{"compound": "Ti (titanium)", "space_group": "P6₃/mmc, No. 194", "method": "r²SCAN", "plasma frequency [eV]": 3.86, "rms Fermi velocity [×10⁵ m/s]": 2.88, "resistivity times mean free path [×10⁻¹⁶ Ω m²]": 9.98, "lowest plasma frequency [eV]": 3.75, "highest plasma frequency [eV]": 3.91, "resistivity times mean free path along best axis [×10⁻¹⁶ Ω m²]": 9.90}
{"compound": "PbV(PO₄)₂", "space_group": "C2/m, No. 12", "method": "r2SCAN+U", "nearest neighbours (P–O) [Å]": 1.51, "nearest neighbours (V–O) [Å]": 1.83, "nearest neighbours (Pb–O) [Å]": 2.61}
{"compound": "C8H9NOS", "space_group": "P-1", "method": "r2SCAN+rVV10", "mean Bader basin volume (C) [Å³]": 10.1, "mean Bader basin volume (H) [Å³]": 6.0, "mean Bader basin volume (O) [Å³]": 13.3, "mean Bader basin volume (N) [Å³]": 13.6, "mean Bader basin volume (S) [Å³]": 29.9}
{"compound": "NaFeS₂", "space_group": "C2/m, No. 12", "method": "HSE06", "theoretical band gap [eV]": 2.48}